Simulation summary

LAK on r2SCAN geometries run on low-density amorphous InGaZnO4 (5.24 g/cm³), O atom (bonded to 1 In and 2 Ga at 1.86 to 2.17 Å), non-defective cell, melt-quench realization 3 (remark: such values missed their lab check; a learned potential made the glass) finished: ¹⁷O quadrupole coupling constant (C_Q) = 2.68 MHz
ωB97M-V//PBE0-D3(BJ) run on the gas-phase reaction Al(acac)(CH3)2 → Al(CH3C(O)CHC(CH2)O)(CH3) + CH4, acac: acetylacetonate (remark: this method missed its lab check) finished: molar reaction enthalpy at 298 K = 97.6 kJ mol⁻¹
r2SCAN with HSE06 band edges run on YAG (Y3Al5O12) (Ia-3d, no. 230), Ni_{Al} defect, at the 16a Wyckoff position with 6 O nearest neighbours, average distance 1.92 Å (remark: less sure for a partly filled d or f shell; the host's gap may be too narrow; this method missed its lab check) finished: (+/0) CTL above the VBM = 2.08 eV, (+/0) CTL below the CBM = 4.18 eV, (0/-) CTL above the VBM = 2.59 eV, (0/-) CTL below the CBM = 3.67 eV
r2SCAN-D4/SMD//B3LYP-D4 run on the aqueous reaction H2O + Ga(OH)2(OGa(OH)2(H2O))(H2O) → Ga(OH)3(H2O) + Ga(OH)3(H2O), undissociated molecules at 1 mol/L in pure water, no explicit solvent (remark: checked against only a few measurements) finished: Gibbs free energy of reaction at 25 °C = 43.5 kJ mol⁻¹
r2SCAN+rVV10//rev-vdW-DF2 run on O3 adsorbed on the (111) face of iridium with an existing adlayer of 1.9 acac/nm², 1.61 nm² cell, acac: acetylacetonate (remark: the same calculation in rev-vdW-DF2 missed its lab check on clean surfaces; an adsorbed state may be short-lived; it may split as it lands) finished: binding energy to the surface (negative if bound) = -3.25 eV
B3LYP-D4/C-PCM with no outer waters run on [TeO(HO2)3(OH)2]− in water, octahedral, singlet, ligand bound by 3 O, protonated at O ×3; ligand, in any protonation state: peroxide finished: minimum bond distance r(Te–O_lig) = 2.073 angstrom, longest bond length from Te to the ligand's O = 2.090 Å, Te–O bond length for the oxo ligand = 1.858 angstrom, r(Te-OH) = 1.983 angstrom
r2SCAN+rVV10 run on a-Al2O3 surface, F surface density 7.2 nm⁻², reaction Al* + 3 F* + CH4(g) → Al vacancy + AlF2(CH3)(g) + HF(g) at a top Al atom (originally bonded to 2 O and 2 F), 1.11 nm^2 surface supercell (remark: this method missed its lab check on which materials etch; one patch of a glass that a learned potential made; the surface is metastable, as it has a lower form) finished: overall reaction energy per atom removed = 5.09 eV
scalar-relativistic r2SCAN run on an isolated pair of neutral He and Tc atoms, lowest electronic state found finished: highest occupied orbital eigenvalue εH at 0.7 Å = -4.44 eV, highest occupied orbital eigenvalue εH at 0.8 Å = -4.50 eV, highest occupied orbital eigenvalue εH at 0.9 Å = -4.50 eV, highest occupied orbital eigenvalue εH at 1 Å = -4.25 eV, highest occupied orbital eigenvalue εH at 1.1 Å = -4.02 eV, highest occupied orbital eigenvalue εH at 1.2 Å = -3.81 eV
r2SCAN+rVV10 run on polar Pca2₁ phase of HfO2 with 6.25 cat.% Sr and compensating vacancies on 3.12% of O sites, (111) film, -2% biaxial strain, one Hf30Sr2O62 SQS finished: effective coordination number of Sr = 6.4, average bond length of Sr = 2.445 angstrom, effective coordination number of Hf = 6.5, average bond length of Hf = 2.110 angstrom, effective coordination number of O = 3.3, average bond length of O = 2.113 angstrom
HSE06//r2SCAN+rVV10 run on fluorinated wurtzite ZnO(0001) (5.6 bridging F/nm²) after adsorption of 7.4 HF/nm², removal of one surface atom as ZnF2(g), 1.08 nm^2 surface supercell (remark: not checked against measurements; a rebuilt layer, which a real surface needn't reach; an upper bound; the polar slab has an unscreened field) finished: lowest removal energy found among the sites, with any ligands supplied by the surface = 2.63 eV
HISS run on O vacancy near the interface, SiO2 on Si3N4, 0.2 Å from interface 1 on the amorphous Si3N4 side, bonded to 2 Si atoms, EF at the valence-band top of amorphous Si3N4, relative to molecular O2 (remark: one site in one model; the defect moves or rebonds away from this site; not checked against measurements) finished: ΔEf, charge state +1 = 6.00 eV
r2SCAN ΔSCF on r2SCAN+rVV10 geometries run on clean Si(100)-p(2×2) surface with asymmetric dimers, Cl atom (in Cl2MoO; bonded to Mo; Cl-Mo 2.23 Å) of reacted MoOCl4 (split into Cl2MoO (on Si) and 2 × Cl (on Si)), adsorbate coverage of 0.85 per nm² (remark: its lab check passed, but had no case like this; other products may be lower; less sure, as electrons probably drifted into a level that the hole pulls down) finished: Cl 2p3/2 core-electron binding energy (CEBE) from the adsorbate-free substrate's vacuum level on a scale anchored to one measured line = 203.98 eV
ωB97X-D3(BJ) run on gaseous ScCp2, name: bis(cyclopentadienyl)scandium finished: E_ZPE = 4.551 eV
r2SCAN+rVV10//rev-vdW-DF2 run on bond scission of adsorbed CH3CH2C(O)CHCCHCHCH that gives CH3CHC(O)CHCCHCHCH* and H* on ruthenium (0001) (remark: the same calculation in rev-vdW-DF2 missed its lab check) finished: energy barrier for the surface reaction from the adsorbed initial state = 0.16 eV
vdW-DF2 run on iPrOH adsorbed on bare cubic TaN(100), distorted, 0.65 intact molecules per nm² (remark: the thin slab distorts; the surface is metastable, as it has a lower form) finished: length of the shortest adsorbate-to-surface O-Ta bond = 2.27 angstrom
r2SCAN+SOC + Boltzmann transport with a constant mean free path run on Pb2BiAuTe2S3 (Pmmn), r2SCAN structure, axes a < c < b (remark: the same calculation in r2SCAN missed its lab check; without dispersion, so weakly bound layers or chains may lie too far apart; so anisotropic that a polycrystal's value can lie far from the mean; numerically unsure, as it hardly conducts in one direction) finished: ordinary RH at 295 K (H ∥ a, low-field limit, negative if electron-like) = -88.9 ×10⁻¹⁰ m³/C, normal Hall coefficient at 295 K (low field along b, negative for n-type conduction) = 21.4 ×10⁻¹⁰ m³/C, low-field ordinary Hall coefficient RH at 295 K for B ∥ c = -21.9 ×10⁻¹⁰ m³/C, direction-averaged initial slope dρ_H/dB of the ordinary Hall resistivity at 295 K (negative if electron-like) = -29.8 ×10⁻¹⁰ m³/C